Simulation summary

AlF₃ bulk [R-3c], etch reaction AlF3(s) + 2 CF3COOH(g) → AlF(CF3COO)2(g) + 2 HF(g)
functional: ωB97M-V//r2SCAN+rVV10
remark: only r2SCAN+rVV10 has a lab check's verdict
overall reaction energy, normalised to the number of atoms removed: 3.20 eV

TiO₂ bulk [P42/mnm], etch reaction TiO2(s) + 4 iPrOH(g) → Ti(OiPr)4(g) + 2 H2O(g)
functional: ωB97M-V//r2SCAN+rVV10
remark: only r2SCAN+rVV10 has a lab check's verdict
overall reaction energy, normalised to the number of atoms removed: 0.80 eV

(10-14) surface of MnCl₂, reaction Mn* + 2 Cl* + 2 HCOOH(g) → Mn vacancy + Mn(HCOO)2(g) + 2 HCl(g) at a top Mn atom (originally bonded to 5 Cl), 1.58 nm^2 surface supercell
functional: ωB97M-V//r2SCAN+rVV10
remark: r2SCAN+rVV10 missed its lab check on which materials etch
overall reaction energy, normalised to the number of atoms removed: 3.38 eV

fluorinated (-111)-oriented slab of monoclinic HfO₂ with 18.3 × 10¹⁴ fluorine atoms per cm², reaction Hf* + 4 F* + H2O(g) → Hf vacancy + HfF3(OH)(g) + HF(g) at a top Hf atom (originally bonded to 6 F; already out on the surface, 6.3 Å from its lattice site), reconstructed surface, 1.31 nm² cell
functional: ωB97M-V//r2SCAN+rVV10
remark: r2SCAN+rVV10 missed its lab check on which materials etch; the surface has many rebuilt forms, and lower ones may exist; the surface is metastable, as it has a lower form
overall reaction energy, normalised to the number of atoms removed: 3.04 eV

(10-10) surface of LaCl₃, reaction La* + 3 Cl* + 2 C2H6(g) → La vacancy + LaCl(C2H5)2(g) + 2 HCl(g) at a top La atom (originally bonded to 8 Cl), 1.96 nm^2 surface supercell
functional: rev-vdW-DF2//r2SCAN+rVV10
remark: r2SCAN+rVV10 missed its lab check on which materials etch
overall reaction energy, normalised to the number of atoms removed: 9.68 eV

β-PbF₂ (111) surface, reaction Pb* + 2 F* + 2 H2(g) → Pb vacancy + PbH2(g) + 2 HF(g) at a top Pb atom (originally bonded to 7 F), 1.35 nm^2 surface supercell
functional: rev-vdW-DF2//r2SCAN+rVV10
remark: r2SCAN+rVV10 missed its lab check on which materials etch; may include a rearrangement of the surface; the vacancy's form may be peculiar to r2SCAN+rVV10
overall reaction energy, normalised to the number of atoms removed: 5.53 eV

(100) surface of HfF₄, reaction Hf* + 4 F* + 3 H2O(g) → Hf vacancy + HfF(OH)3(g) + 3 HF(g) at a top Hf atom (originally bonded to 6 F), 1.52 nm^2 surface supercell
functional: RPBE//r2SCAN+rVV10
remark: r2SCAN+rVV10 missed its lab check on which materials etch
overall reaction energy, normalised to the number of atoms removed: 2.52 eV

CrF3(01-12) at its fivefold site, reaction Cr* + 3 F* + 3 Al(CH3)3(g) → Cr vacancy + Cr(CH3)3(g) + 3 AlF(CH3)2(g) at a top Cr atom (originally bonded to 5 F), 1.27 nm² cell
functional: r2SCAN+rVV10
remark: this method missed its lab check on which materials etch; includes a rearrangement of the surface
overall reaction energy, normalised to the number of atoms removed: 4.74 eV

adsorbate-free α-Al₂O₃(0001), reaction Al* + 3 iPrOH(g) → Al vacancy holding 3 H + Al(OiPr)3(g) at a top Al atom (originally bonded to 3 O), 1.37 nm^2 surface supercell
functional: RPBE//r2SCAN+rVV10
remark: r2SCAN+rVV10 missed its lab check on which materials etch
overall reaction energy, normalised to the number of atoms removed: -0.10 eV

SnF₄ bulk [I4/mmm], etch reaction SnF4(s) + PEt3(g) → SnF4(PEt3)(g)
functional: r2SCAN+rVV10
overall reaction energy, normalised to the number of atoms removed: 0.41 eV